Compound  Case  Method  Remark  Shortest bond from adsorbate C to surface Sr [Å]  Shortest bond from adsorbate N to surface Sr [Å]  Shortest bond from adsorbate H to surface Sr [Å]  Shortest bond from adsorbate Si to surface O [Å]  Largest change in Si-N bond length on adsorption [Å]  Largest change in Si-H bond length on adsorption [Å]
SiH3(NMe2) adsorbed on hydroxylated tetragonal SrTiO3(001), SrO-ended, with 3.3 OH that bridge two Sr and 3.3 lattice OH per nm²  coverage 0.83 per nm², intact  r2SCAN+rVV10  the real surface's reconstruction is left out; the surface is metastable, as it has a lower form; a bond of the surface opens  2.99  2.62  2.40  1.82  0.198  0.122